r2SCAN + harmonic transition-state theory predicts that intact Si–Si bond close to the Si4O5N2/Si(001) interface (0.1 Å into the amorphous Si4O5N2 from interface 2, total charge +1, reaction: Si-H-Si → Si-Si + H on a nearby anion) (remark: one path at one site in one model; an end point may not be fully relaxed; more than one step, with one saddle converged; the products have a lower arrangement; only H's modes are counted; no tunnelling; not checked against measurements) has a kinetic isotope effect on the reverse rate, hydrogen over deuterium (at 125 °C) of 5.1 and a kinetic isotope effect on the reverse rate, hydrogen over deuterium (at 400 °C) of 2.7.
r2SCAN + harmonic transition-state theory predicts that a Si dangling bond (backed by three O) near the interface of SiO2 on Si0.75Ge0.25(001) strained to Si (3.6 Å into the amorphous SiO2 from interface 2, total charge 0, reaction: Si-Cl + H2O → Si-OH + HCl) (remark: one path at one site in one model; only H's modes are counted, with one too many at the saddle; no tunnelling; not checked against measurements) has a kinetic isotope effect on the reverse rate, hydrogen over deuterium (at 125 °C) of 0.4 and a kinetic isotope effect on the reverse rate, hydrogen over deuterium (at 400 °C) of 0.6.
r2SCAN + harmonic transition-state theory gives regular O atom near the a-Al2O3/a-InGaZn4O7 interface (0.2 Å into the amorphous Al2O3 from interface 1, total charge +1, reaction: O-H → H on another O, sought towards the channel's middle) (remark: one path at one site in one model; only H's modes are counted; no tunnelling; not checked against measurements) a kinetic isotope effect on the reverse rate, hydrogen over deuterium (at 125 °C) of 3.8 and a kinetic isotope effect on the reverse rate, hydrogen over deuterium (at 400 °C) of 2.4.